First-principles data

Compound & Symmetry & Method & Result \\
\hline
Fe$_7$Ir & P4/mmm, tetragonal & DFT (PBEsol) & current-weighted electron mean free path at 300 K 7.8 nm; current spin polarization (majority spin positive) -20 % \\
Ni5Pt & Cmmm & DFT (PBEsol) & current-weighted electron mean free path at 300 K 46 nm; current spin polarization (majority spin positive) 72 % \\
Mn3Co4As & I4/mmm & DFT (PBEsol) & current-weighted electron mean free path at 300 K 11 nm; current spin polarization (majority spin positive) 100 % \\
Fe13Ge3 & Pm-3m & DFT (PBEsol) & current-weighted electron mean free path at 300 K 6.7 nm; current spin polarization (majority spin positive) 60 % \\
Co2MnGe & Fm-3m & DFT (PBEsol) & current-weighted electron mean free path at 300 K 13 nm; current spin polarization (majority spin positive) 100 % \\
Ni5Pd3 & P4/mmm & DFT (PBEsol) & current-weighted electron mean free path at 300 K 37 nm; current spin polarization (majority spin positive) 80 % \\
Ga$_2$MnRh$_3$ & P$\bar{3}$m1, trigonal & DFT (PBEsol) & current-weighted electron mean free path at 300 K 23 nm; current spin polarization (majority spin positive) 6 % \\
Co$_2$FeGe$_2$ & Pmma, orthorhombic & DFT (PBEsol) & current-weighted electron mean free path at 300 K 5.2 nm; current spin polarization (majority spin positive) 35 % \\
Fe$_2$Si & P$\bar{3}$m1, trigonal & DFT (PBEsol) & current-weighted electron mean free path at 300 K 8.3 nm; unsigned degree of spin polarization of the electric current 0.0 % \\
Mn3Ga2Al2 & C2/m & DFT (PBEsol) & current-weighted electron mean free path at 300 K 4.1 nm; unsigned degree of spin polarization of the electric current 0.0 % \\
Au$_2$EuGe$_2$ & I4/mmm, tetragonal & DFT (PBEsol) & current-weighted electron mean free path at 300 K 6.3 nm; unsigned degree of spin polarization of the electric current 0.0 % \\
B$_4$Mn$_2$Mo & Immm, orthorhombic & DFT (PBEsol) & current-weighted electron mean free path at 300 K 15 nm; current spin polarization (majority spin positive) 33 % \\